Computed values

Q: What does DFT-PBEsol give for Ba2TiSnO6 [Fm-3m, no. 225] (at 8 GPa)?
A: The volume is 12.8 Å³/atom.

Q: What does GFN1-xTB (tight binding) give for InB7N8 [Amm2, no. 38] (at 2 GPa)?
A: The volume is 9.9 Å³/atom.